[rev-vdW-DF2] CH₃CH₂CHCH₂_ads on ruthenium (10-15): ΔE_ZPE upon adsorption = -0.03 eV, q_ads (Bader) = -0.23 e, change in work function due to adsorption of one adsorbate per 1.35 nm² = -0.56 eV, highest adsorbate normal-mode frequency (harmonic approximation) = 3040 cm^-1
[rev-vdW-DF2] SiI4 adsorbed on Si-terminated C49-TiSi2(021) (axes a < c < b) (remark: some starts fell apart, so it may be short-lived): ΔE_ZPE upon adsorption = 0.01 eV, q_ads (Bader) = -0.03 e, change in work function due to adsorption of one adsorbate per 1.36 nm² = -0.16 eV, highest adsorbate normal-mode frequency (harmonic approximation) = 386 cm^-1
[rev-vdW-DF2] AlH2Cl adsorbed on Al-terminated Al3Ta(110): ΔE_ZPE upon adsorption = 0.07 eV, q_ads (Bader) = -0.94 e, change in work function due to adsorption of one adsorbate per 1.4 nm² = 0.45 eV, highest adsorbate normal-mode frequency (harmonic approximation) = 1309 cm^-1
[rev-vdW-DF2] Al(CH₃)₂Cl_ads on rhodium (211) (remark: some starts fell apart, so it may be short-lived): ΔE_ZPE upon adsorption = 0.01 eV, q_ads (Bader) = 0.51 e, change in work function due to adsorption of one adsorbate per 1.07 nm² = -0.17 eV, highest adsorbate normal-mode frequency (harmonic approximation) = 3016 cm^-1
[rev-vdW-DF2] Al(CH₃CH(CH₂)CH₃)Br₂(ads) on Al₃Ti(110) with outermost Al layer: ΔE_ZPE upon adsorption = -0.02 eV, q_ads (Bader) = -1.09 e, change in work function due to adsorption of one adsorbate per 1.4 nm² = 0.27 eV, highest adsorbate normal-mode frequency (harmonic approximation) = 2988 cm^-1
[rev-vdW-DF2] AlF_ads on molybdenum (110): ΔE_ZPE upon adsorption = 0.04 eV, q_ads (Bader) = 0.32 e, change in work function due to adsorption of one adsorbate per 1.12 nm² = 0.54 eV, highest adsorbate normal-mode frequency (harmonic approximation) = 810 cm^-1
[rev-vdW-DF2] CH₃NCCH₂(ads) on IrSi(011) (b < a < c setting) with outermost Si layer: ΔE_ZPE upon adsorption = 0.1 eV, q_ads (Bader) = -1.02 e, change in work function due to adsorption of one adsorbate per 1.57 nm² = -0.57 eV, highest adsorbate normal-mode frequency (harmonic approximation) = 3037 cm^-1
[rev-vdW-DF2] cyclo[C(CH2CH3)(SiCl3)CHCHCHCH] adsorbed on Ni/Si-terminated NiSi(010) (axes b < a < c): ΔE_ZPE upon adsorption = 0.01 eV, q_ads (Bader) = -1.27 e, change in work function due to adsorption of one adsorbate per 1.73 nm² = -0.10 eV, highest adsorbate normal-mode frequency (harmonic approximation) = 3087 cm^-1